DFT results

When an osmium-on-titanium substitution (OsTi) in rutile TiO₂ (charge +2, spin 1, about C2h symmetry, nucleus: Ti with 6 O at 1.92 to 2.01 Å, 3.6 Å from the atom with the most spin, mean of 2 alike) is calculated with DD-PBE0 on HSE06 geometries (remark: not checked against measurements), the ⁴⁷Ti QCC is -19.6 MHz.